Computed values

With r²SCAN + transition-state theory with a kT/h prefactor, we obtain for an O vacancy near the interface of amorphous Al2O3 on amorphous In3GaZn2O8 (1.4 Å into the amorphous Al2O3 from interface 2, total charge 0, reaction: the O vacancy + H2 → 2 H on its cations) (remark: one path at one site in one model; not checked against measurements) a log10(k_reverse [s⁻¹]) at 125 °C, incl. ZPE of -15.1 and a log10(k_reverse [s⁻¹]) at 400 °C, incl. ZPE of -3.4.
With r²SCAN on HSE06 geometries, we obtain for a missing O atom in quartz (SiO2) (#154) (charge -1, spin 1/2, about C1 symmetry, nucleus: O with 2 Si at 1.60 to 1.61 Å, 3.79 Å from the atom with the most spin) (remark: a lower, rearranged state exists; in a test radical the isotropic part was over 25% off the all-electron value) an isotropic hyperfine interaction with the oxygen-17 nucleus of -10.7 MHz and an A_dip(¹⁷O) (A∥ = A_iso + 2A_dip) of -0.87 MHz.
Calculations on the band of the O-H stretch of hydrogen-bonded OH bonded to two Hf (one mode per cell) at the reacting site before the step Mo(CO)6 → Mo(CO)5* + CO on hydroxylated m-HfO2(-111) with 2.3 terminal and 2.3 bridging OH groups per nm² (A_cell = 1.3 nm²) with rev-vdW-DF2 (remark: such values missed their lab check in r2SCAN+rVV10) yield a harmonic vibrational frequency of 2949 cm⁻¹.
With HISS, we obtain for an O vacancy near the interface of orthorhombic Hf0.5Zr0.5O2(100) on amorphous SiO2 (0.7 Å into the orthorhombic Hf0.5Zr0.5O2 from interface 1, total charge 0, reaction: the O vacancy + H2 → 2 H on its cations) (remark: one path at one site in one model; the start was held apart, and is no minimum; the H2 is bound to the site; a doubtful saddle; no saddle lies above both ends; more than one step, with one saddle converged; not checked against measurements) an E_TS − E_IS of 0.00 eV.
With r²SCAN, we obtain for an O atom (bonded to 2 In and 2 Zn at 1.98 to 2.17 Å) in amorphous In-Ga-Zn oxide (In:Ga:Zn = 3:1:2) (defect-free, quenched sample 2) (remark: such values missed their lab check; a learned potential made the glass; the sign means little, as η is near 1) a ¹⁷O quadrupolar coupling constant C_Q of 3.14 MHz and an asymmetry η_Q of the quadrupole coupling tensor of 0.91.
With r²SCAN-D4//ωB97X-D3(BJ), we obtain for the gas-phase dissociative electron attachment e⁻ + HfH4 → HfH3 + H⁻ (remark: not checked against measurements) a thermochemical threshold E_th(0 K) of 2.59 eV.
Calculations on dissociative electron ionisation of isolated IrCl(PF3) (products: IrCl, PF3⁺, 2 e⁻) with B2GP-PLYP-D3(BJ)//ωB97X-D3(BJ) (remark: not checked against measurements) yield a thermochemical threshold E_th(0 K) of 13.79 eV.
Calculations on a single gas-phase pair of neutral Ca and Tc atoms (lowest-lying state found, measured from the free-atom dissociation limit) with scalar-relativistic LDA (remark: not checked against measurements) yield a pair potential V(r) at r = 2 Å of -1.923 eV and a pair potential V(r) at r = 2.2 Å of -2.165 eV.